bare Pd(111), ordered monolayer of the amine C6H7N (R-NH2 → RNH2*, R = phenyl), 5.09 molecules per nm², 2 per cell / rev-vdW-DF2 (remark: r2SCAN+rVV10's magnetism here may be an artefact; not every molecule is bonded to the surface; without spin, though the layer may be magnetic) / average number of molecule–surface bonds: 0.5 per molecule / distance from the adsorbed molecule's N to the surface Pd it is bonded to: 2.17 Å
pristine GaN(10-10), ordered monolayer of the phosphonic acid C2H7O3P (R-PO(OH)2 → RPO3H* + H*, R = ethyl, H* on a surface anion), packing density 4.06 molecules/nm², 2 per supercell / rev-vdW-DF2 (remark: protons moved, so the layer isn't quite the equation's product) / average number of molecule–surface bonds: 1.5 per molecule / mean molecule–substrate oxygen–gallium bond distance: 1.86 Å
clean rutile TiO2(110) slab, ordered monolayer of the thiol C12H10S (R-SH → RS* + H*, R = biphenyl-4-yl, H* on a surface anion), packing density 3.49 molecules/nm², 2 per supercell / rev-vdW-DF2 (remark: sensitive to the slab's thickness) / average number of molecule–surface bonds: 1 per molecule / mean molecule–substrate sulfur–titanium bond distance: 2.44 Å
4H-SiC(0001) surface with 1 ML OH (one per outermost Si atom), ordered monolayer of the silanetriol C6H3F5O3Si (O-H* + R-Si(OH)3 → O-Si(OH)2R* + H2O, R = pentafluorophenyl), packing density 4.07 molecules/nm², 2 per supercell / rev-vdW-DF2 (remark: on the hexagonally stacked one of this polytype's two terraces; the silanes aren't cross-linked) / average number of molecule–surface bonds: 1 per molecule / mean molecule–substrate silicon–oxygen bond distance: 1.63 Å
ZrO2(001) (monoclinic, clean surface), ordered monolayer of C6H6O (R-OH → RO* + H*, R = phenyl, H* on a surface anion), packing density 3.73 molecules/nm², 1 per supercell / rev-vdW-DF2 / average number of molecule–surface bonds: 2 per molecule / mean molecule–substrate oxygen–zirconium bond distance: 2.21 Å
clean (001) surface of tetragonal, β-Mo2N-structured W2N, ordered monolayer of the phosphonic acid C6H7O3P (R-PO(OH)2 → RPO3H* + ½ H2, R = phenyl), packing density 3.64 molecules/nm², 2 per supercell / rev-vdW-DF2 / average number of molecule–surface bonds: 2 per molecule / mean molecule–substrate oxygen–tungsten bond distance: 2.14 Å